At the HSE06 ΔSCF on r2SCAN+rVV10 geometries level, a Cl atom (bonded to Ge of the surface) of reacted ClF3 (split into Cl (on Ge) and 3 × F (on Si)) on Si0.5Ge0.5(100)-p(2×2) (clean, asymmetric-dimer model) (coverage = 0.82/nm2) (remark: one random arrangement of the alloy; other products may be lower) shows a Cl 2p3/2 core-level binding energy (CLBE, from the surface's pre-adsorption vacuum level, aligned to one measured peak) of 203.19 eV.
According to PBEsol ΔSCF on r2SCAN+rVV10 geometries, a Cl atom (in Cl3Si; bonded to Si; one of 2 alike) of reacted SiCl4 (split into Cl3Si (on Pd) and Cl (on Pd)) on clean Pd(111) (coverage = 0.95/nm2) (remark: its lab check passed, but had no case like this; other products may be lower) has a Cl 2p3/2 BE (vs. EF, one-point calibration to experiment) of 198.28 eV.
At the r2SCAN ΔSCF on r2SCAN+rVV10 geometries level, a Cl atom (bonded to P, and to Ni of the surface; one of 2 alike) of intact adsorbed PCl3 on pristine (010) facet of Pnma NiSi (smallest lattice constant b) (coverage = 0.89/nm2) (remark: its lab check passed, but had no case like this; the thin slab distorts; the surface is metastable, as it has a lower form; at best metastable, as a reacted form is lower) shows a Cl 2p3/2 BE (vs. EF, one-point calibration to experiment) of 198.35 eV.
At the HSE06 ΔSCF on r2SCAN+rVV10 geometries level, a Cl atom (in Cl5H5HfN3Si2; bonded to Si; Cl-Si 2.35 Å) of the adsorbed product of the step Hf-N-H* + Si2Cl6 → Hf-N-Si(SiCl3)Cl2* + HCl (earlier: HfCl4 binds at N-H and loses Cl as HCl, then NH3 replaces the grafted group's Cl with NH2, releasing HCl (three times); SiCl3 = trichlorosilyl) on β-Si3N4(0001) with 6.0 NH2 and 6.0 NH per nm² (coverage 0.67 per nm²) (remark: its lab check passed, but had no case like this; the product may have lower forms) shows a Cl 2p3/2 core-level binding energy (CLBE, from the surface's pre-adsorption vacuum level, aligned to one measured peak) of 201.20 eV.
According to r2SCAN ΔSCF on r2SCAN+rVV10 geometries, a Cl atom (bonded to Mo, and to Hf of the surface; accepting an H bond from N) of intact adsorbed MoO2Cl2 on monoclinic HfO2(001) after amination, with bridge-bonded NH2 at 3.8 nm⁻² and bridge-bonded OH at 3.8 nm⁻² (coverage = 0.95/nm2) (remark: its lab check passed, but had no case like this; the surface is metastable, as it has a lower form) has a Cl 2p3/2 core-level binding energy (CLBE, from the surface's pre-adsorption vacuum level, aligned to one measured peak) of 202.79 eV.
According to PBEsol ΔSCF on r2SCAN+rVV10 geometries, a Cl atom (in ClH2Si; bonded to Si; accepting an H bond from O) of the adsorbed product of the step O-H* + SiH2Cl2 → O-SiH2Cl* + HCl on Ge(100)-(2×1), with one OH and one H on each dimer, and every OH on the same side of the row (coverage 0.78 per nm²) (remark: its lab check passed, but had no case like this; the product may have lower forms) has a Cl 2p3/2 core-level binding energy (CLBE, from the surface's pre-adsorption vacuum level, aligned to one measured peak) of 204.53 eV.
According to r2SCAN ΔSCF on r2SCAN+rVV10 geometries, a Cl atom (in ClGa; bonded to Ga) of reacted GaCl3 (split into ClGa (on Rh) and 2 × Cl (on Rh)) on bare Rh(111) (coverage 1.01 per nm²) (remark: its lab check passed, but had no case like this; other products may be lower; a charge-transfer final state, so the main line may lie higher) has a Cl 2p3/2 BE (vs. EF, one-point calibration to experiment) of 198.29 eV.
At the HSE06 ΔSCF on r2SCAN+rVV10 geometries level, a Cl atom (in Cl2P; bonded to P; one of 2 alike) of reacted PCl3 (split into Cl2P (on Si) and Cl (on Si)) on Si(100)-(2×1), with one OH and one H on each dimer, and every OH on the same side of the row (coverage 0.85 per nm²) (remark: its lab check passed, but had no case like this; the surface is metastable, as it has a lower form; other products may be lower) shows a Cl 2p3/2 core-level binding energy (CLBE, from the surface's pre-adsorption vacuum level, aligned to one measured peak) of 204.08 eV.
At the HSE06 ΔSCF on r2SCAN+rVV10 geometries level, a Cl atom (bonded to Hf, and to La of the surface; one of 2 alike) of intact adsorbed HfCl4 on unfunctionalized (0001) face of hexagonal La2O3 (coverage = 0.83/nm2) (remark: its lab check passed, but had no case like this; a little less sure, as it converged slowly) shows a Cl 2p3/2 core-level binding energy (CLBE, from the surface's pre-adsorption vacuum level, aligned to one measured peak) of 203.53 eV.